Calculated properties

Within harmonic transition-state theory on RPBE//rev-vdW-DF2, the reaction MoO(acac)* → Mo(acac)* + O* on Mo(111) (acac: acetylacetonate) is found to have a log10 kf(200 °C) in s⁻¹ of 7.1, a log10 kf(300 °C) in s⁻¹ of 8.2, a log10 kf(400 °C) in s⁻¹ of 8.9 and a log10 of the site-normalized backward rate constant in s⁻¹ at unit coverages, 300 °C of 10.9.

Within harmonic transition-state theory on optB88-vdW//rev-vdW-DF2, NH2(ads) → NH(ads) + H(ads) on the Ru(10-11) surface (remark: the same calculation in rev-vdW-DF2 missed its lab check on barriers) is found to have a log10 kf(200 °C) in s⁻¹ of 6.3, a log10 kf(300 °C) in s⁻¹ of 7.5, a log10 kf(400 °C) in s⁻¹ of 8.4 and a log10 of the site-normalized backward rate constant in s⁻¹ at unit coverages, 300 °C of 1.6.

BH2F(ads) → BH2(ads) + F(ads) on the Rh(111) surface was studied in harmonic transition-state theory on optB88-vdW//rev-vdW-DF2 (remark: the same calculation in rev-vdW-DF2 missed its lab check on barriers; the path may rise further; only an estimate, as no saddle converged), where its log10 kf(200 °C) in s⁻¹ equals 12.2, its log10 kf(300 °C) in s⁻¹ equals 12.2, its log10 kf(400 °C) in s⁻¹ equals 12.2, its log10 of the site-normalized backward rate constant in s⁻¹ at unit coverages, 300 °C equals 10.2 and its common logarithm of the reaction probability per molecule striking the surface from the gas at 300 °C equals -0.4.